{"formula": "(001)-oriented Ca2MnNbO6 surface", "sg": "P21/c, #14", "case": "Ca2O2 termination above 2 O", "xc": "r²SCAN", "work function Φ [eV]": 2.25}
{"formula": "(0001)-oriented MoNiP8 surface", "sg": "P-31c, #163", "case": "P termination above 3 P", "xc": "r²SCAN", "work function Φ [eV]": 5.09}
{"formula": "L12 LaPd3", "sg": "Pm-3m", "case": "(100) surface, ending in half a plane of Pd over LaPd", "xc": "r²SCAN", "work function Φ [eV]": 4.25}
{"formula": "(10-11)-oriented AgMn3Cr8S16 surface", "sg": "R3m, #160", "case": "S termination above S, Mn, 2 Cr (out of 3 Cr) and Ag", "xc": "r²SCAN", "work function Φ [eV]": 5.44}
{"formula": "LaCuSi", "sg": "P63/mmc", "case": "(10-12) surface, ending in CuSi over 2 La", "xc": "r²SCAN", "work function Φ [eV]": 3.35}
{"formula": "(01-12)-oriented Li3In2 surface", "sg": "R-3m, #166", "case": "a half-occupied layer of Li termination above Li and In", "xc": "r²SCAN", "work function Φ [eV]": 3.16}
{"formula": "LiBa2OsO6", "sg": "Fm-3m", "case": "(111) surface, ending in Li over BaO3", "xc": "r²SCAN", "work function Φ [eV]": 2.86}
{"formula": "(0001)-oriented Ti5Ga4 surface", "sg": "P63/mcm, #193", "case": "Ti2Ga termination above Ti3Ga3", "xc": "r²SCAN", "work function Φ [eV]": 3.46}
{"formula": "(001)-oriented Sr10Bi4O3 surface", "sg": "I4/mmm, #139", "case": "O termination above 2 Sr", "xc": "r²SCAN+rVV10", "work function Φ [eV]": 3.36}
{"formula": "(001)-oriented Mn2Ir surface", "sg": "Cmcm, #63", "case": "Mn2Ir termination above Mn2Ir", "xc": "r²SCAN", "work function Φ [eV]": 4.30}
{"formula": "(100)-oriented quadruple perovskite AgCu3V4O12 surface", "case": "a half-occupied layer of V termination above 4 O", "xc": "r²SCAN", "work function Φ [eV]": 5.84}
{"formula": "(0001)-oriented LaZn5 surface", "sg": "P6/mmm, #191", "case": "3 Zn termination above LaZn2", "xc": "r²SCAN", "work function Φ [eV]": 4.67}
{"formula": "(102)-oriented tetragonal Ru2Ge3 surface", "case": "Ge termination above Ge and Ge", "xc": "r²SCAN", "work function Φ [eV]": 4.66}
{"formula": "(001)-oriented Sr2Ag2Sn surface", "sg": "C2/c, #15", "case": "a half-occupied layer of Sr termination above Sn", "xc": "r²SCAN", "work function Φ [eV]": 3.09}
{"formula": "Y4Pd3Si", "sg": "Pmm2", "case": "(011) surface, ending in Pd over Pd and Y", "xc": "r²SCAN", "work function Φ [eV]": 3.75}
{"formula": "(107)-oriented Ca2Cu6P5 surface", "sg": "I4/mmm, #139", "case": "Cu termination above CuP", "xc": "r²SCAN", "work function Φ [eV]": 4.17}
{"formula": "(110)-oriented HoCu4Ag surface", "sg": "F-43m, #216", "case": "HoCu2Ag termination above 2 Cu", "xc": "r²SCAN", "work function Φ [eV]": 3.40}
{"formula": "(0001)-oriented BaGe3 surface", "sg": "P63/mmc, #194", "case": "BaGe3 termination above BaGe3", "xc": "r²SCAN", "work function Φ [eV]": 3.20}
{"formula": "(111)-oriented Ti2Ni surface", "sg": "Fd-3m, #227", "case": "Ni termination above 3 Ti", "xc": "r²SCAN", "work function Φ [eV]": 3.83}
{"formula": "(100)-oriented La6SbP2Te3 surface", "sg": "C2/m, #12", "case": "La termination above SbTe", "xc": "r²SCAN+rVV10", "work function Φ [eV]": 3.19}
{"formula": "(001)-oriented Y5Al2Sb surface", "sg": "I4/mcm, #140", "case": "a half-occupied layer of Sb termination above 2 Y", "xc": "r²SCAN", "work function Φ [eV]": 3.47}
{"formula": "(001)-oriented TaCoB2 surface", "sg": "Pnma, #62", "case": "B termination above Ta", "xc": "r²SCAN", "work function Φ [eV]": 4.81}
{"formula": "ScPdGe", "sg": "P-62m", "case": "(10-10) surface, ending in half a plane of Pd over Ge", "xc": "r²SCAN", "work function Φ [eV]": 4.19}
{"formula": "(111)-oriented Ru2FeAl surface", "sg": "Fm-3m, #225", "case": "a half-occupied layer of Ru termination above Al", "xc": "r²SCAN", "work function Φ [eV]": 4.41}
{"formula": "(100)-oriented ScNiB4 surface", "sg": "Pbam, #55", "case": "B termination above ScNiB2", "xc": "r²SCAN", "work function Φ [eV]": 4.68}
{"formula": "Cu3AsSeS3", "sg": "Cm", "case": "(001) surface, ending in half a plane of SeS over CuAs", "xc": "r²SCAN", "work function Φ [eV]": 5.68}
{"formula": "(010)-oriented Cu2GeS3 surface", "sg": "Imm2, #44", "case": "CuS termination above GeS", "xc": "r²SCAN", "work function Φ [eV]": 4.77}
{"formula": "(01-12)-oriented Zr4O surface", "sg": "R-3, #148", "case": "2 Zr termination above 2 Zr and 2 O", "xc": "r²SCAN", "work function Φ [eV]": 3.11}
{"formula": "(10-10)-oriented SrPd2Cu3 surface", "sg": "P6/mmm, #191", "case": "Pd termination above 2 Cu", "xc": "r²SCAN", "work function Φ [eV]": 4.87}
{"formula": "SrAu4Cd2", "sg": "I4/mmm", "case": "(110) surface, ending in Au over 2 Cd", "xc": "r²SCAN", "work function Φ [eV]": 4.39}
{"formula": "(010)-oriented BaPd surface", "sg": "Cmcm, #63", "case": "Ba termination above Pd", "xc": "r²SCAN", "work function Φ [eV]": 2.05}
{"formula": "(100)-oriented L12 TiZn3 surface", "case": "2 Zn termination above TiZn", "xc": "r²SCAN", "work function Φ [eV]": 3.66}